We ran RPBE on the (110) surface of rock-salt lutetium(III) nitride (film thickness 10.1 Å) and found that its surface energy is 2.36 J/m².
When the (100) surface of In₄GaP₅ (Imm2) (film thickness 8.2 Å) is calculated with PET-MAD-S 1.6 (machine-learned potential), the surface energy is 0.72 J/m².
When the (100) surface of Al₃PAs₂ (I4̄m2) (film thickness 7.9 Å) is calculated with PET-OMat-S (machine-learned potential), the surface energy is 0.75 J/m².
When the (100) surface of orthorhombic TiNiSi (Pnma) (12.3 Å film) is calculated with DFT-LDA (remark: doubtful: it includes the strain energy of another functional's geometry), the surface energy is 3.08 J/m².